Simulation summary

* Nb5Si3 (Fmmm), Mg substituting for Si (9-fold site), 1 in 12: HSE06 energy of substitution 3.49 eV